[r2SCAN-D4//ωB97X-D3(BJ)] gas-phase dissociative ionization e⁻ + AgCl(PMe3) → Ag(PMe3)⁺ + Cl + 2 e⁻ (remark: not checked against measurements): thermochemical threshold energy at 0 K = 9.80 eV
[r2SCAN-D4//ωB97X-D3(BJ)] F⁻ production by DEA to gas-phase SF₅Cl with SF₄Cl as the neutral fragment (remark: not checked against measurements): thermochemical threshold energy at 0 K = 0.46 eV
[PBE0-D3(BJ)//ωB97X-D3(BJ)] the gas-phase ion-pair formation e⁻ + LaCl2(OMe) → LaCl(OMe)⁺ + Cl⁻ + e⁻ (remark: not checked against measurements): thermochemical threshold energy at 0 K = 7.04 eV
[PBE0-D3(BJ)//ωB97X-D3(BJ)] NbH₂ + O⁺ + 2e⁻ channel in the electron ionization of gas-phase Nb(O)H₂ (remark: not checked against measurements): thermochemical threshold energy at 0 K = 21.37 eV
[B2GP-PLYP-D3(BJ)//ωB97X-D3(BJ)] the gas-phase dissociative electron attachment e⁻ + GeCl2(OMe) → GeCl(OMe) + Cl⁻ (remark: not checked against measurements): thermochemical threshold energy at 0 K = -1.71 eV
[ωB97M-V//ωB97X-D3(BJ)] the gas-phase dissociative ionization e⁻ + SiCpH2 → SiCpH⁺ + H + 2 e⁻ (remark: not checked against measurements): thermochemical threshold energy at 0 K = 9.46 eV
[PBE0-D3(BJ)//ωB97X-D3(BJ)] the gas-phase dissociative ionization e⁻ + RhClBr2 → RhBr2 + Cl⁺ + 2 e⁻ (remark: not checked against measurements; a ground state's spin is unsure): thermochemical threshold energy at 0 K = 15.11 eV
[r2SCAN-D4//ωB97X-D3(BJ)] the gas-phase dissociative ionization e⁻ + InH2(tBu) → InH2⁺ + tBu + 2 e⁻ (remark: not checked against measurements): thermochemical threshold energy at 0 K = 8.68 eV
[ωB97M-V//ωB97X-D3(BJ)] the gas-phase dissociative electron attachment e⁻ + tmeda → (CH3)2NCH2CH2N(CH2)CH3⁻ + H, parent molecule: tetramethylethylenediamine (remark: not checked against measurements): thermochemical threshold energy at 0 K = 3.98 eV
[B2GP-PLYP-D3(BJ)//ωB97X-D3(BJ)] gas-phase negative ion formation via e⁻ + GeH₃I → GeH₂I⁻ + H (remark: not checked against measurements): thermochemical threshold energy at 0 K = 0.92 eV
[ωB97M-V//ωB97X-D3(BJ)] the gas-phase dissociative electron attachment e⁻ + Hmmp → (CH3)2COH + CH2OMe⁻ (rearranged), parent molecule: 1-methoxy-2-methyl-2-propanol (remark: not checked against measurements): thermochemical threshold energy at 0 K = 1.75 eV
[ωB97M-V//ωB97X-D3(BJ)] the gas-phase dissociative electron attachment e⁻ + Si(GeH3)F3 → Si(GeH3)F2⁻ + F (remark: not checked against measurements): thermochemical threshold energy at 0 K = 4.59 eV
[CCSD(T)//ωB97X-D3(BJ)] the gas-phase dissociative ionization e⁻ + Rh(CO)(CNMe) → Rh(CO) + CNMe⁺ + 2 e⁻, CNMe: methyl isocyanide (remark: not checked against measurements): thermochemical threshold energy at 0 K = 13.11 eV
[CCSD(T)//ωB97X-D3(BJ)] gas-phase electron-impact dissociative ionization e + GeF₃Cl → GeF₂Cl⁺ + F + 2e (remark: not checked against measurements): thermochemical threshold energy at 0 K = 14.71 eV
[B2GP-PLYP-D3(BJ)//ωB97X-D3(BJ)] RuHF₂ + F⁺ + 2e⁻ channel in the electron ionization of gas-phase RuHF₃ (remark: not checked against measurements; a ground state's spin is unsure): thermochemical threshold energy at 0 K = 20.49 eV
[r2SCAN-D4//ωB97X-D3(BJ)] gas-phase dissociative electron attachment e⁻ + SiH2(OSiMe3) → SiH(OSiMe3)⁻ + H (remark: not checked against measurements): thermochemical threshold energy at 0 K = 1.92 eV
[CCSD(T)//ωB97X-D3(BJ)] gas-phase negative ion formation via e⁻ + InF₂ → InF⁻ + F (remark: not checked against measurements): thermochemical threshold energy at 0 K = 2.30 eV
[B2GP-PLYP-D3(BJ)//ωB97X-D3(BJ)] the gas-phase dissociative electron attachment e⁻ + InMe2(OCH2CF3) → InMe2⁻ + OCH2CF3 (remark: not checked against measurements): thermochemical threshold energy at 0 K = 2.52 eV
[PBE0-D3(BJ)//ωB97X-D3(BJ)] gas-phase dissociative electron attachment e⁻ + PMe2(NHtBu) → PMe(NHtBu) + CH3⁻ (remark: not checked against measurements): thermochemical threshold energy at 0 K = 2.92 eV
[PBE0-D3(BJ)//ωB97X-D3(BJ)] the gas-phase dissociative electron attachment e⁻ + isoprene → CH2CHC(CH2)2 + H⁻, parent molecule: 2-methyl-1,3-butadiene (remark: not checked against measurements): thermochemical threshold energy at 0 K = 3.08 eV
[ωB97M-V//ωB97X-D3(BJ)] the gas-phase dissociative electron attachment e⁻ + [GaH3]2 → GaH3⁻ + GaH3 (remark: not checked against measurements): thermochemical threshold energy at 0 K = 0.72 eV
[B2GP-PLYP-D3(BJ)//ωB97X-D3(BJ)] gas-phase dissociative ionization e⁻ + BMe2(OSiMe3) → BMe(OSiMe3)⁺ + CH3 + 2 e⁻ (remark: not checked against measurements): thermochemical threshold energy at 0 K = 9.23 eV
[PBE0-D3(BJ)//ωB97X-D3(BJ)] the gas-phase dissociative electron attachment e⁻ + AsFCl → AsCl⁻ + F (remark: not checked against measurements): thermochemical threshold energy at 0 K = 3.03 eV
[ωB97M-V//ωB97X-D3(BJ)] the gas-phase dissociative ionization e⁻ + BF(NH2) → BF⁺ + NH2 + 2 e⁻ (remark: not checked against measurements): thermochemical threshold energy at 0 K = 14.35 eV
[r2SCAN-D4//ωB97X-D3(BJ)] gas-phase DEA reaction e⁻ + WO → W + O⁻ (remark: not checked against measurements; includes a large, rough spin-orbit shift; a ground state's spin is unsure): thermochemical threshold energy at 0 K = 5.44 eV
[ωB97M-V//ωB97X-D3(BJ)] the gas-phase dissociative ionization e⁻ + Ni(NMe2)2 → Ni(NMe2) + NMe2⁺ + 2 e⁻ (remark: not checked against measurements; a ground state's spin is unsure; the ion is taken intact, though it has a lower isomer): thermochemical threshold energy at 0 K = 11.62 eV
[r2SCAN-D4//ωB97X-D3(BJ)] the gas-phase dissociative electron attachment e⁻ + SnCp(OH) → SnCp + OH⁻ (remark: not checked against measurements): thermochemical threshold energy at 0 K = 2.36 eV
[r2SCAN-D4//ωB97X-D3(BJ)] dipolar dissociation (DD) channel e⁻ + PtBr₂(CO)₂ → Br⁻ + [PtBr(CO)₂]⁺ + e⁻ (gas phase) (remark: not checked against measurements): thermochemical threshold energy at 0 K = 7.98 eV
[PBE0-D3(BJ)//ωB97X-D3(BJ)] the gas-phase dissociative electron attachment e⁻ + Ta(NtBu)Br3 → Ta(NtBu)Br2⁻ + Br (remark: not checked against measurements; a ground state's spin is unsure): thermochemical threshold energy at 0 K = 2.85 eV
[PBE0-D3(BJ)//ωB97X-D3(BJ)] the gas-phase dissociative electron attachment e⁻ + CF2=CH → C2HF⁻ + F, parent molecule: 2,2-difluorovinyl radical (remark: not checked against measurements): thermochemical threshold energy at 0 K = 3.07 eV
[CCSD(T)//ωB97X-D3(BJ)] e + GaI → Ga+ + I- + e (ion-pair production, gas phase) (remark: not checked against measurements): thermochemical threshold energy at 0 K = 6.41 eV
[r2SCAN-D4//ωB97X-D3(BJ)] gas-phase dissociative ionization e⁻ + Mo(EtCp)(CO)2 → Mo(CO)2⁺ + EtCp + 2 e⁻ (remark: not checked against measurements): thermochemical threshold energy at 0 K = 11.51 eV